First-principles data

Q: What does hybrid DFT (HSE06) give for an O vacancy near the interface of HfO2/SiO2 on Si(001) (2.6 Å into the amorphous SiO2 from interface 4, the lower (001) face of Si against SiO2, at a site bonded to 2 Si) (remark: one site in one model)?
A: The net spin magnetic moment in charge state +2 is 0.00 μ_B and the closest Si–Si distance across the vacancy at charge +2 is 5.32 Å.

Q: What does hybrid DFT (HSE06) give for a Ge vacancy (V_Ge) near the interface of a coherent Si₀.₅Ge₀.₅ film on Si(001) (3.5 Å from interface 1 on the Si₀.₅Ge₀.₅ side, at a site with 2 Ge and 2 Si nearest neighbours) (remark: one site in one model)?
A: The net spin magnetic moment in charge state -1 is 1 μ_B, the closest Si–Si distance across the vacancy at charge -1 is 2.77 Å and the largest atomic Hirshfeld spin population, on Ge, charge state -1 is 0.18 μ_B.

Q: What does hybrid DFT (HSE06) give for substitutional point defect Al_B in an unsupported h-BN monolayer (remark: such sites, shapes and spins missed their lab check)?
A: The net spin polarization N_↑ − N_↓ in the 0 charge state is 0.0 μ_B, the shortest Al–N interatomic distance at charge 0 is 1.72 Å, the Bader partial charge on the Al atom, cell charge 0 is 2.46 e, the net spin polarization N_↑ − N_↓ in the -1 charge state is 1 μ_B, the shortest Al–N interatomic distance at charge -1 is 1.82 Å and the Bader partial charge on the Al atom, cell charge -1 is 1.71 e.

Q: What does hybrid DFT (HSE06) give for H interstitial near the amorphous Al₂O₃/amorphous InGaZn₄O₇ interface (on the a-Al₂O₃ side, 1.5 Å from interface 2, bonds: 1 O at charge +1, 2 Al at charge -1) (remark: one site in one model)?
A: The net spin magnetic moment in charge state -1 is 0.00 μ_B, the length of the shortest bond formed by the H atom, with Al, charge state -1 is 1.612 Å and the partial charge of the hydrogen atom from intrinsic atomic orbitals, charge state -1 is -0.26 e.

Task: estimate the hybrid DFT (HSE06) result for a single Re-for-Mo substitution in a freestanding 2H-MoS₂ monolayer strained in plane to ε_xx = ε_yy = +2% (remark: such sites, shapes and spins missed their lab check).
Answer: net spin polarization N_↑ − N_↓ in the +1 charge state 0.0 μ_B, shortest Re–S interatomic distance at charge +1 2.38 Å, Bader partial charge on the Re atom, cell charge +1 1.06 e, net spin polarization N_↑ − N_↓ in the 0 charge state 1 μ_B, shortest Re–S interatomic distance at charge 0 2.38 Å and Bader partial charge on the Re atom, cell charge 0 1.08 e

Q: What does hybrid DFT (HSE06) give for H-decorated O vacancy near the interface of amorphous HfO₂ on amorphous InGaZn₄O₇ (0.9 Å deep in a-InGaZn₄O₇, measured from interface 2) (remark: one site in one model; the passivant doesn't stay bonded at the defect; its depth differs with its charge)?
A: The net spin magnetic moment in charge state +3 is 0.00 μ_B, the length of the shortest bond formed by the H atom, with O, charge state +3 is 0.962 Å and the partial charge of the hydrogen atom from intrinsic atomic orbitals, charge state +3 is 0.34 e.

Q: What does hybrid DFT (HSE06) give for interstitial W inside the layer in free-standing monolayer WSe2 (2H) under 4% biaxial tension (remark: such sites, shapes and spins missed their lab check)?
A: The net spin polarization N_↑ − N_↓ in the +1 charge state is 1 μ_B and the net spin polarization N_↑ − N_↓ in the 0 charge state is 0.0 μ_B.

Task: estimate the hybrid DFT (HSE06) result for near-interfacial V_O in model 2 of an amorphous SiO₂/InGaZnO₄ bilayer, both layers amorphous (mixed Si/Zn coordination (1 Si, 2 Zn), 0.5 Å inside a-SiO₂ from interface 2) (remark: one site in one model).
Answer: net spin magnetic moment in charge state 0 0.00 μ_B and shortest distance between neighbouring atoms across the vacancy, Si-Zn, charge state 0 2.41 Å

Task: estimate the hybrid DFT (HSE06) result for a near-interface Si vacancy in a pseudomorphic Si₀.₇₅Ge₀.₂₅/Si(001) heterostructure (4.8 Å into the Si₀.₇₅Ge₀.₂₅ from interface 1, site bonded to 4 Si) (remark: one site in one model; the defect moves or rebonds away from this site).
Answer: net spin magnetic moment in charge state +1 1 μ_B, closest Si–Si distance across the vacancy at charge +1 2.35 Å and largest atomic Hirshfeld spin population, on Si, charge state +1 0.40 μ_B

Q: What does hybrid DFT (HSE06) give for an N vacancy in the near-interface region of a SiO₂/Si₃N₄ heterostructure (distance to interface 1 = 3.1 Å, in a-Si₃N₄, Si coordination number 3) (remark: one site in one model)?
A: The net spin magnetic moment in charge state -4 is 1 μ_B, the closest Si–Si distance across the vacancy at charge -4 is 3.18 Å and the largest atomic Hirshfeld spin population, on Si, charge state -4 is 0.39 μ_B.

Q: What does hybrid DFT (HSE06) give for an interstitial C atom located within the sheet of suspended monolayer InSe (remark: the same atoms are lower as another defect; such sites, shapes and spins missed their lab check)?
A: The net spin polarization N_↑ − N_↓ in the 0 charge state is 0.0 μ_B, the shortest C–Se interatomic distance at charge 0 is 2.00 Å, the Bader partial charge on the C atom, cell charge 0 is -1.15 e, the net spin polarization N_↑ − N_↓ in the -1 charge state is 1 μ_B, the shortest C–In interatomic distance at charge -1 is 2.13 Å and the Bader partial charge on the C atom, cell charge -1 is -1.19 e.

Q: What does hybrid DFT (HSE06) give for an O vacancy near the interface of orthorhombic Hf0.5Zr0.5O2(100) on amorphous SiO2 (1.8 Å into the orthorhombic Hf0.5Zr0.5O2 from interface 2, at a site bonded to 1 Hf + 2 Zr) (remark: one site in one model)?
A: The net spin magnetic moment in charge state -1 is 1 μ_B, the closest Zr–Zr distance across the vacancy at charge -1 is 3.19 Å and the largest atomic Hirshfeld spin population, on Zr, charge state -1 is 0.28 μ_B.

Q: What does hybrid DFT (HSE06) give for O adatom defect on a suspended 1T-ZrSe₂ monolayer (remark: the same atoms are lower as another defect; the spin is unsure; such sites, shapes and spins missed their lab check)?
A: The net spin polarization N_↑ − N_↓ in the 0 charge state is 0.0 μ_B.

Task: estimate the hybrid DFT (HSE06) result for Ge substituting for Ga, with H added, near the a-Al₂O₃/a-InGaZnO₄ interface (2.2 Å deep in a-InGaZnO₄, measured from interface 1) (remark: one site in one model).
Answer: net spin magnetic moment in charge state +2 0.00 μ_B

Task: estimate the hybrid DFT (HSE06) result for an As vacancy near the interface of Al2O3 on cation-terminated In0.5Ga0.5As(001) (1.9 Å into the In0.5Ga0.5As from interface 2, the lower cation-terminated (001) face of In0.5Ga0.5As against Al2O3, at a site bonded to 2 Ga + 2 In) (remark: one site in one model).
Answer: net spin magnetic moment in charge state -2 1 μ_B, shortest distance between neighbouring atoms across the vacancy, Ga-In, charge state -2 2.69 Å and largest atomic Hirshfeld spin population, on Ga, charge state -2 0.18 μ_B

Q: What does hybrid DFT (HSE06) give for a C vacancy with 4 N in place of 4 Si beside it near the interface of SiO2 on the polar faces of 4H-SiC (distance from interface 1 3.8 Å, within 4H-SiC, (0001) Si-face in contact with SiO₂) (remark: one site in one model)?
A: The net spin magnetic moment in charge state +2 is 0.00 μ_B.